Computed values

formula, space group, system, functional, remark, result
wurtz-stannite Li2CdGeO4, -, -, HSE06, -, formation energy per atom -1.83 eV atom⁻¹
(11-20)-oriented ordered Hg0.5Cd0.5S surface, "P3m1, No. 156", -, r2SCAN+rVV10, -, specific surface energy 0.43 J/m²
(3 1 0)-oriented Fe7Ni surface, "Im-3m, No. 229", -, r2SCAN, -, specific surface energy 2.61 J/m²
Zn8ScIn8Al7O32, "Fmm2, No. 42", -, r2SCANh, -, calculated band-gap energy 3.19 eV
(0 1 1)-oriented Au2GeO3 surface, "P212121, No. 19", -, r2SCAN, -, IP 6.57 eV
MgHf5N6, "C2/m, No. 12", -, PBEsol, -, shear modulus G 179 GPa; E 437 GPa
Y4Pd12P, Im-3m, -, r2SCAN, -, formation energy per atom -0.93 eV atom⁻¹
Dy3CrO6, R-3, -, r2SCAN, 4f levels left out, calculated band-gap energy 2.90 eV
CaU2O6, "Immm, No. 71", -, r2SCAN, -, theoretical density 8.80 g/cm3; energy above the convex hull of competing phases 12 meV per atom; cohesion energy 6.90 eV atom⁻¹
Ga2SnTe, "I-42d, No. 122", -, QSGW, -, QSGW direct band gap 0.82 eV
ScNbN2, "P63/mmc, No. 194", V(N)^{0}, r2SCAN with the RPA's correction, -, V_N formation energy (RPA-corrected) 4.41 eV
HfZr5C6, "C2/m, No. 12", -, r2SCAN, -, formation energy per atom -1.01 eV atom⁻¹
Y2CrSbO7, "Imma, No. 74", -, r2SCAN, -, shear modulus G 112 GPa; E 281 GPa
ordered Cd0.75Zn0.25Se, "P-43m, No. 215", -, r2SCAN+rVV10, -, theoretical density 5.57 g/cm3; energy above the convex hull of competing phases 9 meV per atom; cohesion energy 2.80 eV atom⁻¹
(0001)-oriented Hf2Nb2C3 surface, "R-3m, No. 166", sites: 2, "RPA, on RPBE's structures", -, RPA adsorption energy of CO -2.28 eV
Nb3S4, "P63/m, No. 176", -, r2SCAN+rVV10, -, {0001} Wulff area fraction 0.0 %